First-principles data

- ordered Sr₀.₅Ca₀.₅O in #166: G0W0 with the Bethe-Salpeter equation (from r²SCAN) lowest direct exciton energy (G0W0+BSE) 5.61 eV, theoretical exciton binding energy Eb accounted for in the optical band gap 0.52 eV
- InLu₃O₆ in #146: DFT-HSE06 theoretical Eg^dir 5.00 eV, theoretical density 9.06 g/cm3
- TiPdF₆ in #149: DFT-r2SCAN magnetic moment per atom 0.00 μ_B/atom
- GaTl₃Te₄ in #121: r²SCAN+rVV10 E_form -0.35 eV per atom
- TiCs₂S₄ in #63: DFT-HSE06 theoretical bandgap energy 1.77 eV
- CrPdO₄ in #63: DFT-r2SCAN theoretical bandgap energy 0.74 eV
- CoMnVB₂ in #44: DFT-r2SCAN K0 242 GPa
- MgRbI₃ in #221: DFT-r2SCAN theoretical density 4.10 g/cm3, energy above the convex hull of competing phases 65 meV/atom, cohesive energy per atom 2.61 eV per atom
- Mn₂F₅ in #7: r²SCAN+U+rVV10 theoretical density 4.08 g/cm3 [experimental value: Mn2F5 (phase not stated): density 3.93 g/cm³ (powder, X-ray density from the cell, X-ray diffraction)]
- NbSiB in #63: r²SCAN+rVV10 theoretical density 5.89 g/cm3, energy above the convex hull of competing phases 155 meV/atom, cohesive energy per atom 6.48 eV per atom, DOS at EF 0.23 per eV per atom
- PdNi₃Cs₄Cl₁₂ in #229: r²SCAN+U+rVV10 highest magnetic moment on any atom 1.63 μ_B, saturation magnetization 0.00 T
- Mn2Rh4Se3S5 in Cm: DFT-r2SCAN E_form -0.71 eV per atom
- PdYGe₂ in #63: DFT-r2SCAN theoretical bandgap energy 0.00 eV
- TcBr3 in R-3c: r²SCAN+rVV10 E_form -0.43 eV per atom
- Co₂NiMgO₄ in #12: r²SCAN+U theoretical density 5.82 g/cm3, energy above the convex hull of competing phases 5 meV/atom
- PtHgS₂ in #12: r²SCAN+rVV10 theoretical density 8.93 g/cm3, energy above the convex hull of competing phases 54 meV/atom, cohesive energy per atom 3.59 eV per atom
- Ba₃Si₄B₄O₁₇ in #1, compare: mixture: BEEF-vdW against the same mixture ΔE vs. competing-phase mixture (BEEF-vdW) 17 meV/atom
- Be₂Co₃P in #164: DFT-PBE magnetic moment per atom 0.00 μ_B/atom
- Pb2BeO3 in P321: DFT-PBE magnetic moment per atom 0.00 μ_B/atom
- GaNiF₆ in #148: r²SCAN+U theoretical density 4.42 g/cm3, energy above the convex hull of competing phases 31 meV/atom
- MnRuCl6 in C2/c, transition: Curie: PBE force theorem, Monte Carlo Curie temperature TC from force-theorem exchange parameters 205 K
- LuOs2B3 in Cmcm: DFT-r2SCAN E_form -0.52 eV per atom
- Ga₂Mg₄Y₂Si in #26: DFT-r2SCAN theoretical density 3.81 g/cm3, energy above the convex hull of competing phases 23 meV/atom, cohesive energy per atom 3.28 eV per atom, DOS at EF 0.19 per eV per atom
- GaAuMnLi in #216: DFT-r2SCAN highest magnetic moment on any atom 4.09 μ_B, saturation magnetization 0.79 T, magnitude of the spin polarization at the Fermi level 13 %, E(lowest non-FM order) − E(FM) 138 meV per magnetic atom
- PbCuY in #186: DFT-r2SCAN theoretical bandgap energy 0.00 eV
- YHfHgGa2 in Pmc21, no spin: DFT-r2SCAN theoretical density 9.90 g/cm3, cohesive energy per atom 3.83 eV per atom, DOS at EF 0.50 per eV per atom
- Rh₉Mg₂Ca₅B₂ in #187: DFT-r2SCAN magnetic moment per atom 0.00 μ_B/atom
- CoCuF₆ in #13: r²SCAN+U highest magnetic moment on any atom 3.09 μ_B, saturation magnetization 0.00 T
- TlGa2TeCl5 in P-1: HSEsol magnetic moment per atom 0.00 μ_B/atom
- Bi₂LiSbO₆ in #146: DFT-HSE06 magnetic moment per atom 0.00 μ_B/atom
- ordered Ga₀.₅Al₀.₅S in #19: DFT-r2SCAN theoretical density 2.93 g/cm3, cohesive energy per atom 3.88 eV per atom
- SrCaCu in P21/m: DFT-r2SCAN average volume per atom 33.8 Å3/atom